Calculated properties

With HSE06, we obtain for Cl_Se in Pd₃Se₄ [I4₁/amd] (sublattice concentration 1/16) a substitution energy E_sub of 0.22 eV. With PET-MAD-S 1.6 (machine-learned potential), we obtain for S_Se (4-fold site) in GaCo₄Se₈ [I4̄m2] (sublattice concentration 1/16) a substitution energy E_sub of -0.31 eV.